DFT results

Crystal; Space group; Theory; Result
tetragonal Cu2TbSi2; No. 139; r²SCAN; "unscreened intraband plasma energy 5.16 eV; lowest plasmon energy ħω_pl 16.79 eV; LSPR quality factor −ε′/ε″ (λ = 633 nm) 0.02; solar energy absorption of an opaque layer 46 %; visible light transmittance of a 10 nm film 28 %; width of the hyperbolic frequency range 0.00 eV"
Mg8AgAl2; Immm; r²SCAN; ΔEf 0.0 eV per atom